formula & symmetry & case & method & remark & surface energy [J/m²] \\
\hline
ZnAl2SiN4 & Pmn21 & (230) surface & DFT (r2SCAN) & - & 2.2 \\
NOF3 & Pnma & (210) surface & r²SCAN+rVV10 & - & 0.1 \\
MgBeMn2Al4Mo3O16 & P3m1 & (01-12) surface & DFT (r2SCAN) & may be polar & 1.6 \\
NiK2O3 & Cmcm & (1 1 2) facet, treated as non-magnetic & r²SCAN+U & - & 1.2 \\
LaBi2Te4I & R3m & (01-18) surface & r²SCAN+rVV10 & - & 0.5 \\
AlHgCsSe3 & C2/c & (1 1 1) facet & DFT (r2SCAN) & - & 0.1 \\
ordered Ga0.75Al0.25N & Pm & (0 1 3) facet & DFT (r2SCAN) & - & 2.1 \\
InPt3Y3Sb2 & Imm2 & (1 2 1) facet & DFT (r2SCAN) & - & 1.2 \\
GaIn2Mg5 & I4/mcm & (1 0 1) facet & DFT (r2SCAN) & - & 0.6 \\
Sc4C3 & I-43d & (1 0 0) facet & DFT (r2SCAN) & - & 1.9 \\
Rh2H3 & R-3c & (12-32) facet & DFT (r2SCAN) & - & 0.9 \\
NiMg6O8 & Fm-3m & (2 1 1) facet, treated as non-magnetic & DFT (r2SCAN) & - & 2.4 \\
PdSiSe & Pca21 & (0 1 0) facet & DFT (r2SCAN) & - & 0.5 \\
BeCr2SiB2 & Amm2 & (0 1 7) facet, treated as non-magnetic & DFT (r2SCAN) & - & 2.9 \\
Ca6CBi2 & P4/mmm & (1 0 2) facet & DFT (r2SCAN) & perhaps lowered by a distortion & 0.7 \\
TiAlCsO4 & F-43m & (1 1 1) facet & DFT (r2SCAN) & may be polar & 1.2 \\